Calculations on a surface Si atom (bonded to H and 2 Si, and to O of the adsorbate; 1.4 Å above the adsorbate-free surface's top heavy atom) beside reacted RuO4 (split into HO3Ru (with H from the slab, on Si) and O (on Si)) on Si(110) slab with every first-layer Si singly terminated by H (adsorbed at a surface density of 0.80 × 10¹⁴ per cm²) with PBEsol ΔSCF on r2SCAN+rVV10 geometries (remark: its lab check passed, but had no case like this; other products may be lower) yield a Si 2p3/2 core ionization energy (relative to the vacuum level of the surface with no adsorbate, calibrated using one experimental peak) of 104.19 eV and a Si 2p3/2 binding energy shift relative to the substrate peak of 0.16 eV.

With RPBE + harmonic transition-state theory on rescaled rev-vdW-DF2 geometries and vibrations, we obtain for O diffusion into the Ru(10-11) surface (θ_O = 15.1 nm⁻² (10 atoms/cell), least-bound atom, IS: lowest subsurface minimum at depth ≤ 2.15 Å, FS: lowest minimum at depth 2.15–4.3 Å, rest of the adlayer still adsorbed) (remark: not checked against measurements) a log₁₀ rate constant (s⁻¹) at 200 °C of -9.6, a log₁₀ rate constant (s⁻¹) at 300 °C of -5.6 and a log₁₀ rate constant (s⁻¹) at 400 °C of -2.8.

Calculations on a short-circuited Au(001)/PbZr0.5Ti0.5O3(001)/Au(001) capacitor with a tetragonal P4mm film (16 cation planes thick, ending in (Zr,Ti)O2 below and PbO above, ordered alloy, fcc Au strained to fit the film, abrupt single-domain model, polarized toward the top interface, planes counted from the interface that the polarization points away from) with r2SCAN+rVV10 (remark: not checked against measurements) yield a cation ⟨q_Bader⟩ in cation layer 7 of 2.47 e, a cation ⟨q_Bader⟩ in cation layer 8 of 1.40 e, a cation ⟨q_Bader⟩ in cation layer 9 of 2.47 e, a cation ⟨q_Bader⟩ in cation layer 10 of 1.40 e, a cation ⟨q_Bader⟩ in cation layer 11 of 2.47 e and a cation ⟨q_Bader⟩ in cation layer 12 of 1.40 e.

Calculations on Ag on Al's site in wurtzite AlN [P63mc] (charge +1, 3 unpaired electrons, no free-carrier scattering, 1e20 defects/cm³) with HSE06 (partly with r2SCAN force constants) + T-matrix and Boltzmann transport (remark: the same calculation in r2SCAN missed its lab check on dopants that give free carriers; the defect's scattering is probably a little low; leaves out scattering by the defect's spin or reorientation; from a small supercell, whose images affect the defect strongly) yield a κ_L (⊥ c, 300 K) of 118 W m-1 K-1 and a κ_ph(300 K) along c of 123 W m-1 K-1.

With harmonic transition-state theory on rev-vdW-DF2, we obtain for the reaction Al(CH3)2Cl* → Al(CH3)Cl* + CH3* on the Al/Co termination of CoAl(110) precovered by CH3 at 6.6 per nm² (surface cell area 0.91 nm²) (remark: this method missed its lab check on clean surfaces' barriers; the layer rearranges into a higher form than its reference, and a lower one may exist; an adsorbed state may be short-lived; the barrier may be too high, as the path starts above the reactants' lowest state; the saddle has no imaginary mode on a rigid slab; may be too fast, as any rise to the separated fragments isn't counted) a log10(k_f/s⁻¹) at 200 °C of 1.8, a log10(k_f/s⁻¹) at 300 °C of 3.6 and a log10(k_f/s⁻¹) at 400 °C of 4.9.

Calculations on SiCl4* → SiCl3* + Cl* on Si-terminated C54-TiSi2(111) with 17.6 Ti/nm² preadsorbed (surface cell area 1.36 nm²) with r2SCAN+rVV10//rev-vdW-DF2 (remark: the same calculation in rev-vdW-DF2 missed its lab check on clean surfaces' barriers; may include the slab's own magnetism; no saddle, as the path falls straight to the products; a reactant or product has no intact minimum; further bonds break past the saddle) yield a barrier along the proposed path, relative to the gas-phase reactant of -0.58 eV.

With r2SCAN ΔSCF on HSE06 geometries, we obtain for an O atom (bonded to 2 Hf at 2.02 to 2.06 Å and 1 In at 2.04 Å; 3.1 Å from the defect's centre; 1.2 Å into the amorphous HfO2 from the interface) at interstitial H (charge +1; 1.0 Å into the amorphous In2O3 from the interface) in a stack of amorphous HfO2/amorphous In2O3 heterostructure (remark: atoms' shifts narrowly missed their lab check; one small model of the interface; includes this model's interface dipole) an O 1s CLS vs. mean BE inside defect-free a-In2O3 of 0.40 eV.

Calculations on W on Hf's site next to a vacancy of O in monoclinic HfO2 [P21/c] (on the O site with 3 Hf neighbours at a mean 2.08 Å, net spin 1 μB at charge +3 and 2 μB at charge +2) with DD-r2SCAN (remark: the spin is unsure; the pair isn't bound at some charges; such values missed their lab check) yield an energy released on relaxing charge state +3 from the equilibrium geometry of charge state +2 to its own of 1.10 eV, a S (q = +3, from the q = +2 geometry) of 24, an effective phonon energy ħΩ in charge state +3, along the +3/+2 configuration coordinate of 39 meV, an energy released on relaxing charge state +2 from the equilibrium geometry of charge state +3 to its own of 1.10 eV, a S (q = +2, from the q = +3 geometry) of 25 and an effective phonon energy ħΩ in charge state +2, along the +3/+2 configuration coordinate of 38 meV.

With r2SCAN+rVV10//rev-vdW-DF2, we obtain for the reaction Rh(acac)(cod)(g) + 3/4 (CH3)3CNH2(g) → Rh(s) + 15/4 CH3CHCH2(g) + 2 CH2CO(g) + 3/4 HCN(g) (acac: acetylacetonate, cod: 1,5-cyclooctadiene) (remark: this method missed its lab check, putting depositions too far uphill) a reaction energy (electronic) of 5.79 eV, a reaction Gibbs energy at 200 °C with all gaseous species at partial pressures of 1 bar of 0.90 eV, a reaction Gibbs energy at 300 °C with all gaseous species at partial pressures of 1 bar of -0.01 eV and a reaction Gibbs energy at 400 °C with all gaseous species at partial pressures of 1 bar of -0.91 eV.

With HSE06 hybrid DFT, we obtain for an In dangling bond with two P and one O back bonds near the interface between Al2O3 and In-terminated InP(001) (0.4 Å into the InP from interface 2, the lower cation-terminated (001) face of InP against Al2O3, total charge +1, reaction: In-H + H in a bond of the channel → bare In + H2) (remark: one path at one site in one model; the bonds that change differ from those named; the reactants have a lower arrangement; not checked against measurements) an E_TS − E_IS of 0.70 eV.

Calculations on HBr-mediated In–As bond scission in the InAs model cluster In(OH)2(H2O)-AsH2 in water (3 extra explicit H2O, [preassociated etchant] = 1 M, via initial coordination of the entering group to the metal) with r2SCAN-D4/SMD//B3LYP-D4 (remark: this method missed its lab check; includes the metal's uptake of water; the metal may hold too few waters) yield a Gibbs energy of the 2nd intermediate with respect to the infinitely separated reactants at 25 °C (bond retained, new group other than water coordinated to the metal) of -26.0 kJ mol⁻¹ and a ΔG(separated reactants → product complex) at 25 °C of -22.9 kJ mol⁻¹.

Calculations on an O atom (bonded to 2 Ga and 1 Zn; 3.96 Å from the defect) at interstitial H (charge +1; as a hydroxyl; nearest metals Ga at 2.5 Å, Ga at 2.6 Å, Ga at 2.7 Å, Zn at 2.9 Å and Ga at 2.9 Å) in amorphous gallium-zinc oxide (2:1 Ga:Zn) with LAK on r2SCAN geometries (remark: such values missed their lab check; a learned potential made the glass; includes a lasting rearrangement of the glass) yield a ¹⁷O quadrupolar coupling constant C_Q of 4.41 MHz.

With HSE06-D3(BJ)//r2SCAN+rVV10, we obtain for the etch step (*O)Si(OH)3 + H2O(g) + H2O(g) → *OH + H2O(g) + Si(OH)4(g) (H2O breaking the last Si-O back bond, with a second H2O as the proton's relay; once the site has reacted with 2 H2O) on α-quartz SiO2(10-10) surface with 7.6 vicinal Si-OH groups per nm² (1.31 nm² surface cell) (remark: r2SCAN+rVV10 missed its lab check on barriers; a better way to the gas may need less; a higher saddle may lie on the way; other bonds change too) an overall activation barrier including desorption (largest uphill energy difference from any state to a later one) of 2.31 eV.

Calculations on a C atom (bonded to H, 2 C and Pt; one of 2 alike) of intact adsorbed Pt(MeCp)Me3 on clean β-Si3N4(0001) surface (adsorbed at a surface density of 0.67 × 10¹⁴ per cm²) with r2SCAN+rVV10 (remark: the surface is metastable, as it has a lower form; partly dissociated, with a bond stretched by over 18%; at best metastable, as a reacted form is lower) yield a bond length d(C-H) of 1.08 Å, a smallest bonded C–C distance of 1.37 Å, a longest C–C bond length of 1.49 Å, a bond length d(C-Pt) of 2.51 Å and a vertical distance above the highest heavy atom of the adsorbate-free surface of 2.0 Å.

With r2SCAN+rVV10, we obtain for BaZrO3 perovskite (1 Ga replacing Zr, 1 H interstitial, 8-f.u. cell) (Pm-symmetry configuration, lowest in energy of those found, stress σ = 0, pseudocubic directions with c ≥ b ≥ a) (remark: not checked against measurements; its symmetry isn't settled) a unit cell parameter a of 4.164 Å, a b-axis lattice constant of 4.179 Å, a c-axis lattice constant of 4.192 Å, a V per formula unit of 72.95 Å³, a mean bridging-anion bond angle between neighbouring octahedra of 175.9 degrees and a maximum deviation of the cell angles from 90° of 0.5 degrees.

With DD-PBE0 on HSE06 geometries, we obtain for a complex of zirconium-site germanium and zirconium-site magnesium in monoclinic ZrO2 (defect charge -1, electron spin 1/2, point symmetry ~C1) (remark: this charge is never the stable one) a spin population summed over all Ge atoms of -0.01 electrons, a spin population summed over all Mg atoms of 0.00 electrons, a spin population summed over all O atoms of 1.03 electrons and a spin population summed over all Zr atoms of -0.02 electrons.

Calculations on interstitial O atom in the vicinity of the a-HfO2/a-InGaZn4O7 interface (on the a-HfO2 side, 0.1 Å from interface 2, bonds: 1 O at charge +2, 2 Hf and 1 In at charge -2) with HISS (remark: one site in one model; the defect moves or rebonds away from this site; not converged with the cell's size; its depth differs with its charge; the same calculation in HSE06 missed its lab check) yield a Hubbard U of the defect level, U_eff, with q = -1 as the middle charge state of -1.96 eV.

Calculations on monoclinic Hf0.5Zr0.5O2, space group P21/c, doped with strontium (3.12% of cation sites) and containing 1.56% compensating oxygen vacancies (+3% biaxial strain relative to the polar phase's (001) plane, lowest-energy orientation for this phase, one Zr16Hf15SrO63 SQS cell) with r2SCAN+rVV10 (remark: not checked against measurements) yield a film energy relative to the polar orthorhombic phase (Pca2_1) film of -88.2 meV per formula unit.

With rev-vdW-DF2, we obtain for substitutional Rh at a top-layer Ru site of Al/Ru-terminated RuAl(110) (remark: this method missed its lab check on pure metals) an E_f(Rh_Ru) with respect to solid Rh and Ru of -1.13 eV and an energy of segregation from the corresponding site 4.2 Å deep to this site (negative if favorable) of -0.13 eV.

With r2SCAN-D4/SMD//B3LYP-D4, we obtain for the aqueous cleavage of the Ge-O bond of Ge(OH)3-OSiH3 (a cluster model of SiGe's oxide) by HF (6 further explicit waters, etchant at 1 mol/L, associative path) (remark: this method missed its lab check) a Gibbs free energy barrier at 25 °C (largest rise from the reactants or any preceding minimum) of 29.7 kJ mol⁻¹ and a log10 k (Eyring, per bond, k in s⁻¹, 25 °C, 1 M etchant) of 7.6.

With r2SCAN on HSE06 geometries, we obtain for silicon-site mercury in 4H-SiC [P63mc, #186] (4H polytype, charge 0, spin 1, on the hexagonal site of Si, about Cs symmetry, nucleus: C with 4 Si at 1.88 to 1.89 Å, 2.88 Å from the atom with the most spin, mean of 2 alike) a N↑ − N↓ in the atom's Voronoi cell of 0.047 electrons.

Calculations on a complex of oxygen-site sulfur and oxygen-site sulfur in B4 ZnO (charge +1, spin 1/2, about Cs symmetry, nucleus: Zn with 3 O at 1.94 to 1.95 Å and 1 S at 2.28 Å, 2.28 Å from the atom with the most spin, mean of 2 alike) with r2SCAN on HSE06 geometries (remark: this charge is never the stable one) yield a quadrupole coupling constant of ⁶⁷Zn of 14.6 MHz and a N↑ − N↓ in the atom's Voronoi cell of 0.004 electrons.

Calculations on an O atom (bonded to 3 Ga; 3.08 Å from the defect) at an O vacancy (charge +2; the missing O was bonded to 4 Ga; nearest metals Ga at 2.2 Å, Ga at 2.3 Å, Ga at 3.1 Å, Ga at 3.1 Å and Ga at 3.1 Å) in amorphous In-Ga oxide (In:Ga = 1:5) with HSE06 on r2SCAN geometries (remark: such values missed their lab check; a learned potential made the glass; includes a lasting rearrangement of the glass) yield a ¹⁷O quadrupolar coupling constant C_Q of 5.67 MHz.

With r2SCAN meta-GGA, we obtain for an O atom (bonded to 3 Ga; 2.95 Å from the defect) at interstitial H (charge -1; as H on metal; nearest metals Ga at 1.6 Å, Ga at 2.0 Å, Ga at 3.1 Å, Ga at 3.6 Å and Ga at 3.6 Å) in a-Ga2O3 (remark: not checked against measurements; a learned potential made the glass; usually not the lowest form at this charge; without the cell's charged background, about 0.2 eV higher per unit of positive charge; with the core hole its sign may differ) an O 1s binding energy shift in the initial-state approximation, relative to the O mean in the pristine film of -0.11 eV and an O 1s BE shift (initial state only, same atom, defective minus pristine) of -0.03 eV.